First-principles data

Y3GaO6 (Cmc21) (at 5 GPa) was studied in r2SCAN, where its cell volume per atom equals 12.9 Å^3/atom.
Within MACE-MPA-0 (machine-learned potential), monoclinic Sr2Mo2CP2 (#12) is found to have a G_Hill of 36.80 GPa, an isotropic Young's modulus in the Voigt–Reuss–Hill (VRH) scheme of 95.52 GPa, a Poisson's ratio (Hill) of 0.298, a longitudinal wave velocity of the polycrystalline aggregate of 4.938 km/s, a polycrystalline transverse sound velocity of 2.650 km/s and a θ_D from elastic constants of 324.7 K.